DFT results

At the DFT (PBEsol) level, Ga4Al3Sb7 in Cm, no. 8 shows a lattice parameter along the a axis of 18.87 Å, a length of lattice vector b of 4.342 Å and a c of 10.62 Å.